DFT results

formula; case; method; remark; result
the gas-phase dissociative ionization e⁻ + Rh(CO)2(NO) → Rh(CO)(NO) + CO⁺ + 2 e⁻; -; ωB97M-V//ωB97X-D3(BJ); not checked against measurements; 0 K thermochemical limit for the reaction 15.27 eV
gaseous Co(CO)2(NO)⁺; doublet, cation of: dicarbonyl(nitrosyl)cobalt; ωB97X-D3(BJ); -; "zero-point vibrational energy 0.612 eV; lowest harmonic frequency 35 1/cm; highest harmonic vibrational frequency 2313 1/cm"
breakdown of CH3C(C)NH already adsorbed on rhodium (111) into CH3CNH* and adsorbed C; -; rev-vdW-DF2; not checked against measurements; ΔE_r (each adsorbed species calculated separately) -0.05 eV
hydroxylated monoclinic HfO2(001), with 7.6 bridging OH per nm²; "band of the bend of OH bonded to two Hf (the 2nd highest in wavenumber of 3 such; one mode per cell) at the reacting site before the step O-H* + SiMe3(NMe2) → O-SiMe3* + HNMe2, 1.1 nm² cell"; DFT (PBEsol); "not checked against measurements; rough, from few k-points"; in-plane infrared intensity I_x + I_y per cell 480 km/mol